Simulation summary

*MoO2Br2 → *MoOBr2 + *O on NH*-precovered Mo(321), 12.6 NH* nm⁻², periodic surface cell of 1.11 square nanometres by harmonic transition-state theory on optB88-vdW//rev-vdW-DF2 (remark: the same calculation in rev-vdW-DF2 missed its lab check on clean surfaces' barriers; it may split as it lands; a ligand has nearly left the adsorbed molecule; the barrier may be far too high, as the top wasn't joined to the reactant; no saddle, as the path falls straight to the products; may be too fast, as any rise to the separated fragments isn't counted) → log10 of the forward rate constant in s⁻¹ at 200 °C 5.7, log10 of the forward rate constant in s⁻¹ at 300 °C 6.8, log10 of the forward rate constant in s⁻¹ at 400 °C 7.6
monoclinic HfO2, F substituting for O adjacent to Ca substituting for Hf (FO–CaHf), charge 0, spin 1/2, on the O site with 3 Hf at a mean 2.08 Å, about C1 symmetry, nucleus: Hf with 7 O at 1.98 to 2.30 Å, 2.12 Å from the atom with the most spin by PBEsol on HSE06 geometries (remark: this charge is never the stable one) → Voronoi spin population of the atom -0.008 electrons